DFT results

Formula	Symmetry	Case	Theory	Remark	Result	lab value
cubic AgLaCs2Br6	Fm-3m, No. 225	-	HSE06+BSE	doubtful	lowest direct exciton binding energy 1.104 eV; BSE refractive index at 589 nm 1.948	-
orthorhombic ZrKF5	Immm, No. 71	-0.5% biaxial strain in the (001) plane	HSE06+BSE	-	lowest direct exciton binding energy 3.630 eV; excitation energy of the lowest-lying bright excitonic state 6.821 eV; BSE refractive index at 589 nm 1.452	-
cubic barium aluminum niobate	Fm-3m, No. 225	+1% uniaxial strain along [111]	HSE06+BSE	-	lowest direct exciton binding energy 0.773 eV; BSE refractive index at 589 nm 2.264	-
ilmenite-type sodium niobium oxide	R-3, No. 148	-	HSE06+BSE	-	lowest direct exciton binding energy 1.266 eV; excitation energy of the lowest-lying bright excitonic state 4.564 eV; BSE refractive index at 589 nm 2.118	-
tetragonal beryllia	I4/m, No. 87	+4.5% biaxial strain in the (001) plane, other dimensions held	HSE06+BSE	-	lowest direct exciton binding energy 0.744 eV; excitation energy of the lowest-lying bright excitonic state 6.910 eV; BSE refractive index at 589 nm 1.705	unstrained BeO (hexagonal, P63mc): refractive index = 1.719 (293 K); unstrained BeO (wurtzite, P63mc): exciton binding energy = 175 meV
Cs2MoF5	P4/mmm	-	G0W0+BSE	not the ground state	lowest direct exciton binding energy 4.056 eV	-
monoclinic LuAP	P2_1/m, No. 11	on the lattice of ScAlO3	HSE06+BSE	doubtful	lowest direct exciton binding energy 0.938 eV; excitation energy of the lowest-lying bright excitonic state 5.734 eV; BSE refractive index at 589 nm 1.883	unstrained LuAlO3 (Pnma): refractive index = 1.94 (single crystal, at 365 nm, Ce-activated)
orthorhombic Hf2CaSrO6	Imm2, No. 44	-	HSE06+BSE	-	lowest direct exciton binding energy 0.527 eV; BSE refractive index at 589 nm 2.041	-
trigonal InLiCs2F6	P-3m1, No. 164	-	HSE06+BSE	-	lowest direct exciton binding energy 2.490 eV; excitation energy of the lowest-lying bright excitonic state 5.685 eV; BSE refractive index at 589 nm 1.546	-
rhombohedral MnCaSiCO6	R3, No. 146	-	G0W0+BSE	-	lowest direct exciton binding energy 1.033 eV; BSE refractive index at 589 nm 1.706	-
Sr2P2O7	C2/m	+1.12% shear strain between [001] and [010]	HSE06+BSE	-	lowest direct exciton binding energy 0.962 eV; excitation energy of the lowest-lying bright excitonic state 6.033 eV; BSE refractive index at 589 nm 1.701	-